{"formula": "Zr3Co3Ge2Si", "sg": "P-6", "xc": "PBEsol", "energy of formation [eV per atom]": -0.77}
{"formula": "Zn3TlCrO6", "sg": "R3m", "xc": "PBE+U", "net moment [μB per atom]": 0.27}